{"compound": "TlCuS", "space_group": "P4/nmm", "system": "chlorine on the sulfur site, 1 in every 8 substituted", "method": "r2SCAN+rVV10", "calculated maximum bandgap in the neighbourhood of the Fermi energy [eV]": 0.350, "calculated E_gap (HOMO-LUMO) [eV]": 0.000}
{"compound": "V2Ni3", "space_group": "Cmcm", "system": "(100) surface, film thickness 12.6 Å", "method": "r2SCAN+rVV10", "remark": "doubtful: it includes the strain energy of another functional's geometry", "surface energy γ [J/m²]": 3.1}
{"compound": "RhPdBi4", "space_group": "P4/mmm", "method": "r2SCAN+SOC", "remark": "doubtful: it includes the strain energy of another functional's geometry", "heat of formation [eV atom⁻¹]": -0.1}
{"compound": "CaPt2GeSi", "space_group": "P4/nmm", "system": "(100) surface, film thickness 8.5 Å", "method": "PBEsol", "surface energy γ [J/m²]": 1.1}
{"compound": "TaVMo2O11", "space_group": "R3m", "system": "sheet, 1 layer", "method": "rev-vdW-DF2", "heat of formation [eV atom⁻¹]": -2.3}
{"compound": "RuPd7", "space_group": "Fm-3m", "method": "HLE17", "density of states within about 0.4 eV of the Fermi energy [states/eV per atom]": 1.666}
{"compound": "ZrTe2", "space_group": "P63mc", "system": "two-dimensional (2D) nanosheet, number of layers: 1", "method": "rev-vdW-DF2", "remark": "doubtful", "workfunction [eV]": 5.0}
{"compound": "Ca2PbBr6", "system": "neutral bromine monovacancy (next to 1 Ca and 2 Pb) in a sheet, supercell of 27 atoms", "method": "r2SCAN", "calculated maximum bandgap in the neighbourhood of the Fermi energy [eV]": 2.097, "calculated E_gap (HOMO-LUMO) [eV]": 0.862}
{"compound": "Co4PtNi2", "space_group": "R3m", "method": "LDA", "density of states within about 0.2 eV of the Fermi energy [states/eV per atom]": 1.230, "DOS spin polarization near EF [%]": -72.24, "largest on-site spin moment [μB]": 1.707}
{"compound": "ZrRuPdGa", "space_group": "I-4m2", "system": "(100) surface, film thickness 8.4 Å", "method": "r2SCAN", "density of states within about 0.2 eV of the Fermi energy [states/eV per atom]": 0.526}
{"compound": "ZrSn2Se6", "space_group": "P-31m", "system": "two-dimensional (2D) nanosheet, number of layers: 2", "method": "r2SCAN+D3(BJ)", "valence band maximum below the vacuum level [eV]": 6.4}
{"compound": "Ba2Sc2O5", "space_group": "Pbam", "system": "cesium on the barium site, 1 in every 8 substituted", "method": "r2SCAN", "substitution energy [eV]": 4.8}
{"compound": "CdO", "space_group": "P63/mmc", "system": "(10-11) surface, 8.2 Å film", "method": "PBEsol", "E_vac − E_CBM [eV]": 5.5}
{"compound": "MnCo4Al5", "space_group": "P4/mmm", "system": "(110) surface, 8.0 Å film", "method": "r2SCAN", "density of states within about 0.2 eV of the Fermi energy [states/eV per atom]": 0.408, "DOS spin polarization near EF [%]": -16.78, "largest on-site spin moment [μB]": 3.829}
{"compound": "ordered BaSe0.5Te0.5", "space_group": "Pmmn", "system": "(010) surface, film thickness 13.5 Å", "method": "HSE06", "surface energy γ [J/m²]": 0.3}
{"compound": "In2Al2NAs3", "space_group": "Amm2", "method": "r2SCAN", "density of states within about 0.4 eV of the Fermi energy [states/eV per atom]": 0.146}
{"compound": "TaNiSi", "space_group": "P-62m", "system": "neutral silicon monovacancy (next to 3 Ni and 6 Ta), supercell of 27 atoms", "method": "r2SCAN", "average nearest-neighbor outward relaxation at the defect site [Å]": -0.100, "largest displacement of a host atom [Å]": 0.212}
{"compound": "ordered Cd0.25Hg0.75Se0.75S0.25", "space_group": "R3m", "method": "PET-MAD-S 1.6 (machine-learned potential)", "heat of formation [eV atom⁻¹]": -0.4}
{"compound": "CaPtAs", "space_group": "P-6m2", "system": "neutral calcium monovacancy, supercell of 24 atoms", "method": "r2SCAN", "average nearest-neighbor outward relaxation at the defect site [Å]": -0.009, "largest displacement of a host atom [Å]": 0.039}
{"compound": "ordered W0.5Mo0.5S0.5TeSe0.5", "space_group": "Pm", "method": "LDA", "remark": "doubtful: it includes the strain energy of another functional's geometry", "mixing energy relative to WMoSSe3 and WMoSTe3 in the Pm structure [meV atom⁻¹]": -0.179}
{"compound": "Al2O3", "space_group": "C2/c", "system": "(001) surface, film thickness 11.6 Å", "expt.": "Al2O3 (phase not stated): mean surface energy 0.905 J/m² (face)", "method": "HSE06", "surface energy γ [J/m²]": 1.5}
{"compound": "Ti2Al3Pt3", "space_group": "Pmmn", "method": "PBEsol", "density of states within about 0.4 eV of the Fermi energy [states/eV per atom]": 0.663, "G_Hill [GPa]": 73.18, "VRH Young's modulus [GPa]": 191.5, "highest Gamma-point phonon wavenumber of the calculated cell [cm^-1]": 336.1, "Poisson's ratio (Voigt–Reuss–Hill average)": 0.309, "polycrystalline longitudinal sound velocity [km s⁻¹]": 5.019}
{"compound": "Cu3AsS4", "space_group": "P-43m", "system": "tantalum on the arsenic site, 1 in every 4 substituted", "method": "HSE06", "remark": "doubtful: the average over energy may be far from the value at the Fermi level itself, and can even change the other way", "density of states within about 0.4 eV of the Fermi energy [states/eV per atom]": 0.069}
{"compound": "ordered Mg0.5Cd0.25Zn0.25O", "space_group": "I-42m", "system": "(100) surface, film thickness 7.1 Å", "method": "vdW-DF2", "E_vac − E_CBM [eV]": 6.5}
{"compound": "Ti4SnC2Se", "space_group": "P-6m2", "system": "(11-20) surface, film thickness 6.4 Å", "method": "PBEsol", "workfunction [eV]": 3.8}
{"compound": "ThIrBi", "space_group": "F-43m", "system": "(110) surface, film thickness 9.6 Å", "method": "mTASK", "valence band maximum below the vacuum level [eV]": 2.9}
{"compound": "ordered Mg0.5Cd0.25Hg0.25Se", "space_group": "Cm", "system": "(010) surface, film thickness 4.3 Å", "method": "HSE06", "surface energy γ [J/m²]": 0.3}
{"compound": "Ag4Al3", "space_group": "R-3m", "method": "r2SCAN", "length of lattice vector a [Å]": 2.906, "c lattice constant [Å]": 47.86, "mass density [g cm⁻³]": 7.293, "mean nearest-neighbour distance [Å]": 2.800, "separation of the closest pair of atoms [Å]": 2.753}
{"compound": "NiAuIn2", "space_group": "P-3m1", "system": "(10-10) surface, 3.6 Å film", "method": "HSE06", "remark": "doubtful", "workfunction [eV]": 3.9}
{"compound": "VN", "space_group": "I41md", "system": "(110) surface, 4.7 Å film", "method": "HISS", "valence band maximum below the vacuum level [eV]": 3.9}
{"compound": "cubic SrTiO3", "space_group": "Pm-3m", "system": "Ce substituting for Ti, 1 in 8", "method": "PBEsol", "length of lattice vector a [Å]": 3.958, "average nearest-neighbor distance at the 6-coordinate dopant site [Å]": 2.115, "relative change in volume per atom [%]": 5.279}
{"compound": "Mg2LaPd", "space_group": "Cmcm", "system": "cadmium on the magnesium site, 1 in every 12 substituted", "method": "optPBE-vdW", "density of states within about 0.4 eV of the Fermi energy [states/eV per atom]": 0.598}